compound & symmetry & system & functional & remark & result \\
\hline
amorphous In-Ga-Zn-O (In:Ga:Zn = 5:1:6) & - & O atom (bonded to 2 In and 2 Zn; 3.58 Å from the defect) at an O vacancy holding two H (charge +2; as one H on metal and a hydroxyl; the missing O was bonded to 2 In and 1 Ga; nearest metals Ga at 1.7 Å, In at 2.1 Å, Zn at 3.2 Å, In at 3.3 Å and Zn at 3.4 Å) & LAK on r2SCAN geometries & such values missed their lab check; a learned potential made the glass & ¹⁷O NMR quadrupolar coupling parameter C_Q 4.81 MHz \\
hydroxylated tetragonal SrTiO3(001), SrO-ended, with 3.3 OH that bridge two Sr and 3.3 lattice OH per nm² & - & etch step *Sr + *OH + HCl(g) → *Sr-Cl + H2O(g) (HCl turning OH into H2O, with its Cl going to Sr), periodic surface cell, 1.21 nm² in area & RPBE//r2SCAN+rVV10 & not checked against measurements; a better way to the gas may need less; the surface is metastable, as it has a lower form & desorption energy of the gaseous reaction product 0.67 eV \\
aqueous [Si(C2HO4)(OH)3(H2O)] & - & trigonal bipyramidal, singlet, ligand bound by 1 carboxyl O, protonated at carboxyl O; ligand, in any protonation state: oxalate & B3LYP-D4/C-PCM with 12 explicit outer waters & - & average Si–O(carboxyl) bond length 1.845 angstrom; average Si–O(hydroxide) bond length 1.654 angstrom; mean Si–O(H2O) bond length 1.865 angstrom; number of H-bonds donated to outer-shell waters 5; number of hydrogen bonds donated to the solute by outer-shell water molecules 5 \\
gaseous Fe(CO)2(NO)2 & - & name: dicarbonyldinitrosyliron & ωB97M-V//ωB97X-D3(BJ) & not checked against measurements; spin-contaminated & vertical ionisation energy (VIE) 8.70 eV; adiabatic ionization energy 7.58 eV; vertical EA 0.83 eV; adiabatic electron affinity 1.64 eV \\
amorphous In-Ga-Zn-O (In:Ga:Zn = 1:1:2) & - & O atom (bonded to 2 In and 1 Ga; 3.79 Å from the defect) at interstitial H (charge -1; as a hydroxyl; nearest metals Zn at 2.4 Å, Zn at 2.4 Å, Zn at 2.5 Å, Ga at 2.8 Å and In at 3.0 Å) & HSE06 on r2SCAN geometries & such values missed their lab check; a learned potential made the glass; it may ionize in a larger cell; metals trap two of the electrons, and in HSE06 such forms are almost never as stable as charge +1 & ¹⁷O NMR quadrupolar coupling parameter C_Q 3.80 MHz \\
C & Fd-3m & S on C's site, charge +2, no free-carrier scattering, 1e20 defects/cm³ & HSE06 (partly with r2SCAN force constants) + T-matrix and Boltzmann transport & the same calculation in r2SCAN missed its lab check on dopants that give free carriers; from a small supercell, whose images affect the defect strongly & reduction in lattice thermal conductivity at 300 K 58 %; increase in thermal resistivity at 300 K 0.54 m K/kW \\
the reaction Ru(Me-amd)* + O* → Ru* + CH3NC(CH3)(O)NCH3* on Ru(0001) & - & Me-amd: N,N'-dimethylacetamidinate & RPBE//rev-vdW-DF2 & this method puts whole depositions too far uphill & reaction energy with each species adsorbed separately 1.15 eV \\
Si(100)-(2×1), with one NH2 and one H on each dimer, and every NH2 on the same side of the row & - & recoil ejection of NH2 from the surface, NH2 with 1 N-Si bond to the surface given a translational kick straight out along the normal, its N starting 0.61 Å under the highest atom, in a 1.18 nm² cell at 0 K & r2SCAN molecular dynamics & not checked against measurements & est. post-escape outward K.E. of NH2 (recoil energy 4.814 eV) 0.19 eV; est. post-escape outward K.E. of NH2 (recoil energy 5.701 eV) 1.24 eV \\
non-crystalline InGaZnO4 & - & Zn atom (bonded to 4 O; to 5 O without the defect; 1.90 Å from the defect) at an O vacancy (charge 0; the missing O was bonded to 1 In and 3 Zn; nearest metals Zn at 1.7 Å, Zn at 1.9 Å, In at 2.0 Å, Zn at 2.5 Å and Ga at 3.5 Å) & r²SCAN & such values missed their lab check; a learned potential made the glass; it may ionize in a larger cell & C_Q(⁶⁷Zn) 31.8 MHz; quadrupole asymmetry parameter η 0.27 \\
gaseous [AgMe]2 & - & - & ωB97M-V//PBE0-D3(BJ) & - & ground-state spin multiplicity 1 \\
ReAl6 & Cmcm, No. 63 & - & RPBE & not checked against measurements & G/A (ballistic) across (111) 0.247 ×10¹⁵ S/m²; direction-averaged specific Sharvin conductance 0.251 ×10¹⁵ S/m² \\
amorphous In-Ga-Zn-O (In:Ga:Zn = 1:1:4) & - & O atom (bonded to 4 Zn; 2.58 Å from the defect) at an O vacancy holding two H (charge 0; as two H on metals; the missing O was bonded to 1 In and 3 Zn; nearest metals Zn at 1.9 Å, Zn at 2.1 Å, Zn at 2.3 Å, In at 2.6 Å and Zn at 3.1 Å) & r²SCAN & not checked against measurements; a learned potential made the glass; with the core hole its sign may differ & initial-state O 1s core-level binding energy shift relative to the O average in the defect-free film -0.22 eV; initial-state O 1s core-level shift (CLS) from the same atom's binding energy in the pristine structure -0.01 eV \\
YZnGe & P63/mmc & r2SCAN structure & LAK & - & mean Fermi velocity vF 5.96 ×10⁵ m/s \\
adsorbed SiCl3N(CH3)2 on Ni/Si-terminated NiSi(111) & - & - & detailed balance with unit sticking on optB88-vdW//rev-vdW-DF2 & the same calculation in rev-vdW-DF2 missed its lab check on binding energies & log10(k_des/s⁻¹) at 200 °C 10.7; log10(k_des/s⁻¹) at 300 °C 12.0; log10(k_des/s⁻¹) at 400 °C 12.9 \\
(-1 7 -6)/(-2 3 -1) asymmetric tilt grain boundary with a 33.3° misorientation about [111] in fcc Rh & - & - & r²SCAN & not checked against measurements & specific grain boundary energy 1.63 J/m² \\
surface reaction NH3* + O* → NH2* + OH* on the Si-terminated NbSi2(10-12) surface & - & - & harmonic transition-state theory on RPBE//rev-vdW-DF2 & the barrier may be too low, as DFT didn't follow the whole path & log₁₀(k_−1/s⁻¹), reverse step, per site with θ = 1 for each reacting adsorbate, T = 300 °C 5.9 \\
NiAs-type SnCu & - & geometry optimized at the r²SCAN level & LAK & - & mean Fermi velocity vF 12.9 ×10⁵ m/s \\
gas-phase EI fragmentation pathway Si(SiCl3)Cl + e⁻ → Si(SiCl3) + Cl⁺ + 2e⁻ & - & - & CCSD(T)//ωB97X-D3(BJ) & not checked against measurements & 0 K thermochemical limit for the reaction 17.10 eV \\
Si vacancy with added 2 H near the interface of SiO2 on the polar faces of 4H-SiC & - & 3.2 Å deep in 4H-SiC, interface 1, Si-face (0001) 4H-SiC/SiO2 & HISS & one site in one model; the defect moves or rebonds away from this site; a broken-symmetry spin state; not checked against measurements & Eb relative to 2 free H atoms (positive if bound), at fixed charge q = 0 9.06 eV; binding energy (positive if bound) relative to 2 free H atoms (Fermi level at the VBM of 4H-SiC) 5.01 eV \\
Ge-I & - & (V_Ge–B_Ge) defect complex, at the measured lattice, charge 0, spin 1/2, about Cs symmetry, nucleus: Ge with 4 Ge at 2.45 to 2.46 Å, 4.09 Å from the atom with the most spin & PBEsol on HSE06 geometries & sensitive to the k-mesh & net spin within the atom's Voronoi cell 0.033 electrons \\
first intermediate in the aqueous cleavage of the Si-N bond of Si(OH)3-NHCH3 (a cluster model of SiCN) by water (helped by H3PO4) & - & 3 further explicit waters, etchant at 1 mol/L, associative path; at this point: adduct & ωB97M-V/SMD//B3LYP-D4 & - & WBI(Si–N_leaving) 0.44; intrinsic atomic orbital (IAO) charge on the Si center 1.86 e; leaving N atom charge (IAO) -0.62 e \\
HF-induced Si–C bond scission in SiF3–CH3 (low-k OSG cluster model) in water & - & no further explicit waters, etchant at 1 mol/L, direct path with no adduct & DLPNO-CCSD(T)/CBS//B3LYP-D4 plus ωB97M-V/SMD solvation & this method missed its lab check & ΔG of the reactant complex vs. separated reactants (25 °C) 21.3 kJ mol⁻¹; Gibbs energy of the transition state relative to the separated reactants (Si-F forms, Si-C breaks and H transfer, 25 °C) 182.8 kJ/mol; free energy of the product complex with respect to the isolated reactants at 25 °C -77.3 kJ mol⁻¹ \\
the gas-phase dissociative ionization e⁻ + AsH2(NEt2) → AsH(NEt2)⁺ + H + 2 e⁻ & - & - & B2GP-PLYP-D3(BJ)//ωB97X-D3(BJ) & not checked against measurements & 0 K thermochemical limit for the reaction 9.19 eV \\
an interstitial O2 molecule in amorphous In2O3 & - & at a site beside a void where it rests at charge 0 as a triplet O2 molecule, with O bonded to no metal, and O bonded to In at 2.62 Å & r²SCAN & a learned potential made the glass; not checked against measurements, and a related check on crystals missed; one site in one model; in a larger cell the conduction band may take its electrons & acceptor level (0/−1) below Ec -0.10 eV; double acceptor level (−1/−2) below Ec 0.26 eV \\